Calculated properties

4H-SiC, Mg-Ga pair (Mg_Si–Ga_Si), 4H polytype, charge 0, spin 3/2, on the hexagonal site of Si and the quasi-cubic site of Si, about Cs symmetry, nucleus: Si with 4 C at 1.85 to 1.88 Å, 5.02 Å from the atom with the most spin, mean of 2 alike / r2SCAN on HSE06 geometries / integrated spin magnetization in the atom's Voronoi volume 0.000 electrons
C substituting for O, with H added, near the a-HfO2/a-InGa3Zn2O8 interface, 1.9 Å into the amorphous InGa3Zn2O8 from interface 1 / HSE06 hybrid DFT (remark: one site in one model; a metastable level; the glass itself may hold the carrier; the passivant doesn't stay bonded at the defect; includes a wider rearrangement of the stack; this method missed its lab check) / +2/+1 trap level above the valence band edge of amorphous InGa3Zn2O8 1.94 eV
initially bare GaAs(110), then modified (added Cl: 1.5 per nm²), recoil ejection of GaCl from the surface, kick along the outward normal to the group GaCl as a whole, which has 3 Ga-As bonds to the surface and whose Ga lies 1.79 Å below the highest atom, 1.35 nm² cell at 0 K / r2SCAN+rVV10 on r2SCAN geometries (remark: not checked against measurements) / ΔE for removal of neutral GaCl to infinity (all atoms frozen) 3.85 eV
MgO, B-Al pair (B_Mg–Al_Mg), charge +1, Cs symmetry, local vibrational mode: the 2nd highest of 3 / r2SCAN meta-GGA (remark: its lab check passed, but had no case like this) / isotopic shift Δν in the harmonic approximation (¹⁰B relative to ¹¹B at the B atom of the defect) 22.0 cm-1
the gas-phase dissociation Mn(SiH3)(CO)5⁻ → Mn(SiH3)(CO)4⁻ + CO / ωB97M-V//ωB97X-D3(BJ) (remark: not checked against measurements) / dissociation energy (T = 0 K) 0.00 eV
Pca2₁ Hf0.5Zr0.5O2 with 6.25% Sr on cation sites, compensated by vacancies on 3.12% of O sites, (111) film at 0% biaxial strain, one quasi-random Hf15Zr15Sr2O62 cell, lowest unconstrained path found for polarization reversal in 32 formula units / r2SCAN+rVV10 / transition-state volume per cation 33.84 Å³ / calculated energy band gap (at the transition state) 4.2 eV
a free-standing (101) film of 8 cation layers cut from polar orthorhombic (Pca21) HfO2, polar axis c, with 3 HCl taken up on each face per 36 Å² cell / LDA on r2SCAN+rVV10 geometries (remark: not checked against measurements; includes the effect of the field from its faces' net charge; the bare film is only metastable; it may have no barrier to the lower form; only metastable) / average adsorption energy E_ads per HCl molecule, referenced to the clean slab (negative if favourable) -1.776 eV
B diffusion along the coincidence-site-lattice interface between Rh(111) and β-Si3N4(0001), matched at 25:3 surface cells, rotated by 30°, Si3N4 strained by 2% and 2% / r2SCAN meta-GGA (remark: this method missed its lab check; an idealized interface) / barrier to interstitial diffusion of B along [-101] 1.40 eV / barrier to interstitial diffusion of B along [1-21] 1.40 eV